Calculated properties

Formula & Symmetry & Case & Method & Remark & Result & observed \\
\hline
Al$_3$SbAs$_2$ & P3m1 & -4.5% biaxial strain in the (0001) plane, other dimensions held & GLLB-SC & - & reciprocal of the direction-averaged inverse hole effective mass 0.274 m_e & - \\
Al1 Ga1 In2 Se6 & - & two-dimensional crystal & revPBE+D3(BJ) & - & reciprocal of the direction-averaged inverse hole effective mass 0.482 m_e & - \\
AlBN$_2$ & Pmc2$_1$ & +3% uniaxial strain along [100] & LDA & doubtful & reciprocal of the direction-averaged inverse hole effective mass 1.105 m_e & - \\
cesium sodium lanthanum chloride & P4/mmm & at 8 GPa & LDA & doubtful & reciprocal of the direction-averaged inverse hole effective mass 3.290 m_e & - \\
AlGa$_4$InN$_6$ & Cm & - & r²SCAN & - & reciprocal of the direction-averaged inverse hole effective mass 0.563 m_e & - \\
AgNaO & I4/mmm & - & LAK & - & reciprocal of the direction-averaged inverse hole effective mass 2.870 m_e & - \\
h-boron nitride & P6$_3$/mmc & -3% biaxial strain in the (0001) plane & r²SCAN & doubtful & reciprocal of the direction-averaged inverse hole effective mass 1.186 m_e & - \\
BiSb3SeTe5 & R3m & +1.5% uniaxial strain along [001], other dimensions held & PBE+D3(BJ) & doubtful: the gap is so narrow that the bands may be inverted & reciprocal of the direction-averaged inverse hole effective mass 0.107 m_e & - \\
magnesium oxide & - & +1% biaxial strain in the (001) plane & r²SCAN & - & reciprocal of the direction-averaged inverse hole effective mass 0.897 m_e; strain-induced change in total energy 1.791 meV atom⁻¹; average in-plane stress (tensile positive) 3.360 GPa & - \\
cubic gallium nitride & - & +1% biaxial strain in the (110) plane & GGA-PBE & - & reciprocal of the direction-averaged inverse hole effective mass 0.351 m_e & unstrained GaN (wurtzite, P63mc): hole mass = 0.8 m_e (approximate) \\
Zr$_3$HfO$_8$ & I4/mmm & - & GGA-PBE & doubtful & reciprocal of the direction-averaged inverse hole effective mass 0.902 m_e & - \\
hexagonal lanthanum oxide & P-3m1 & +0.8% biaxial strain in the (0001) plane & GGA-PBEsol & doubtful & reciprocal of the direction-averaged inverse hole effective mass 1.765 m_e & - \\
Mg$_6$S$_5$Te & P3m1 & - & GGA-PBEsol & - & reciprocal of the direction-averaged inverse hole effective mass 0.450 m_e & - \\
ZrMg$_4$N$_4$ & P-43m & +0.5% biaxial strain in the (001) plane & GGA-PBE & - & reciprocal of the direction-averaged inverse hole effective mass 1.259 m_e; strain-induced change in total energy 0.493 meV atom⁻¹; average in-plane stress (tensile positive) 1.251 GPa & - \\
TiIn$_2$SrO$_6$ & R32 & - & LAK & doubtful & reciprocal of the direction-averaged inverse hole effective mass 1.944 m_e & - \\
GaSc$_3$O$_6$ & R3 & -3% biaxial strain in the (11-20) plane & GGA-PBEsol & doubtful & reciprocal of the direction-averaged inverse hole effective mass 1.272 m_e & - \\
GaInN$_2$ & P3m1 & +3.6% shear strain between [0001] and [1-100] & r²SCAN & - & reciprocal of the direction-averaged inverse hole effective mass 0.239 m_e; strain-induced change in total energy 3.458 meV atom⁻¹; shear stress τ 2.258 GPa & - \\
SnZrPbSrO$_6$ & Pm & on the lattice of SrPbZrTiO6 & GGA-PBE & doubtful & reciprocal of the direction-averaged inverse hole effective mass 1.652 m_e & - \\
SnHfO$_4$ & Pmmm & - & LDA & - & reciprocal of the direction-averaged inverse hole effective mass 1.675 m_e & - \\
α-cristobalite gallium phosphate & - & -0.8% uniaxial strain along [010] & LDA & - & reciprocal of the direction-averaged inverse hole effective mass 3.468 m_e & - \\
Sn$_3$Cd$_3$Cu$_2$O$_8$ & C2 & - & PBE+D3 & - & reciprocal of the direction-averaged inverse hole effective mass 1.136 m_e & - \\
MoW$_2$O$_9$ & Cmmm & - & GGA-PBEsol & doubtful: the gap is so narrow that the bands may be inverted & reciprocal of the direction-averaged inverse hole effective mass 1.853 m_e & - \\
CuAgBr$_2$ & R-3m & - & r²SCAN & doubtful & reciprocal of the direction-averaged inverse hole effective mass 0.748 m_e & - \\
Pb$_2$SSe & R3m & - & LDA & - & reciprocal of the direction-averaged inverse hole effective mass 0.508 m_e & - \\
Zn$_2$MgSe$_3$ & Pmm2 & - & GGA-PBE & - & reciprocal of the direction-averaged inverse hole effective mass 0.311 m_e; VRH shear modulus G 22.33 GPa; polycrystalline Young's modulus (Hill) 58.61 GPa & - \\
NbPb$_2$AlO$_6$ & Pmm2 & on the lattice of ScPb2NbO6 & r²SCAN & - & reciprocal of the direction-averaged inverse hole effective mass 0.721 m_e & - \\
Sn$_2$ZnMgO$_6$ & R3 & +3.6% biaxial strain in the (0001) plane & PBE+D3 & doubtful & reciprocal of the direction-averaged inverse hole effective mass 1.995 m_e & - \\
ZrGeO4 & I41/a & +1.5% uniaxial strain along [001] & GLLB-SC & doubtful & reciprocal of the direction-averaged inverse hole effective mass 1.732 m_e & - \\
hafnium titanate & P4/nbm & -1.6% biaxial strain in the (001) plane & GGA-PBEsol & doubtful & reciprocal of the direction-averaged inverse hole effective mass 2.844 m_e; strain-induced change in total energy 8.118 meV atom⁻¹ & - \\
TaCu$_2$TlS$_4$ & Ama2 & - & GGA-PBEsol & - & reciprocal of the direction-averaged inverse hole effective mass 1.053 m_e & - \\
TiSnPb$_2$O$_6$ & P4/mmm & at 4 GPa & GGA-PBEsol & - & reciprocal of the direction-averaged inverse hole effective mass 0.454 m_e & - \\
α-quartz silica & - & -0.75% biaxial strain in the (11-20) plane & PBE+D3(BJ) & doubtful & reciprocal of the direction-averaged inverse hole effective mass 3.022 m_e & - \\